DFT results

Crystal & Symmetry & System & Functional & Remark & Substitution energy [eV] \\
\hline
MgPb2Se3 & P-3m1 & Cl substituting for Se (site 3 of 4), 1 in 18 & PBEsol & - & -0.29 \\
Ba2RuRhGe2 & P-4m2 & Pt substituting for Rh, 1 in 4 & HSE06 & doubtful: it relaxed to a cell whose proportions differ from the given one's by over 8% & -0.05 \\
T′-phase La$_{2}$CuO$_{4}$ & - & $\mathrm{Na_{La}}$ center, 1/10 substitution & HSE06 & - & 9.65 \\
Sr$_{2}$Zn$_{3}$InAl$_{4}$ & C222 & $\mathrm{Li_{Zn}}$ center (4-fold site), 1/9 substitution & MACE-MPA-0 (machine-learned potential) & - & -0.08 \\
Cu$_{2}$HgSnS$_{3}$Te & Cm & $\mathrm{P_{S}}$ center (site 2 of 2), 1/12 substitution & SevenNet-0 (machine-learned potential) & - & 0.68 \\
stannite-type Cu$_{2}$CdSnSe$_{4}$ & - & $\mathrm{Sc_{Sn}}$ center, 1/4 substitution & PBEsol & - & -2.24 \\
AgAl$_{5}$ & P4/mmm & $\mathrm{Cd_{Al}}$ center (site 1 of 3), 1/20 substitution & MACE-MPA-0 (machine-learned potential) & - & 0.57 \\
Sr2CaAl9 & R-3m & Ba substituting for Sr, 1 in 8 & PBEsol & - & 0.16 \\